DFT results

Ba3Si2O4Te3 [R3m] was studied in an independent-particle absorption spectrum (r²SCAN, shifted to G0W0's gap), where its optical birefringence at 285 nm equals 0.257, its 285 nm refractive index equals 2.60 and its calculated blueshift of the optical absorption onset from the electronic band gap equals 0.71 eV. Within an independent-particle absorption spectrum (r²SCAN, shifted to G0W0's gap), orthorhombic CsTaMoO6 [Ima2] is found to have an optical birefringence at 285 nm of 0.388, a 285 nm refractive index of 2.81 and a calculated blueshift of the optical absorption onset from the electronic band gap of 0.12 eV.